First-principles data

compound & space group & system & method & remark & substitutional energy [eV] \\
\hline
CaLi3MnN3 & R-3 & substitutional antimony impurity at the calcium site (SbCa), 1 in 4 & PET-OMat-S+D3(BJ) (machine-learned potential) & - & 3.72 \\
rhombohedral perovskite KNbO3 & - & substitutional ruthenium impurity at the niobium site (RuNb), 1 in 7 & MACE-MPA-0 (machine-learned potential) & - & 6.63 \\
C4Si3Ti & P-4m2 & substitutional hafnium impurity at the titanium site (HfTi), 1 in 4 & PBEsol & - & 0.41 \\
GeSi & P3m1 & substitutional arsenic impurity at the germanium site (AsGe), 1 in 18 & PBE & doubtful: it includes the strain energy of another functional's geometry & 0.52 \\